[r2SCAN0] SrLu2S2H4 (space group I4/mmm), -0.5% axial strain in the [100] direction: calculated band gap = 2.06 eV
[WC] rocksalt magnesium selenide (space group Fm-3m): calculated band gap = 1.80 eV [experimental value: MgSe (zinc blende, F-43m): band gap = 4.05 eV (300 K)]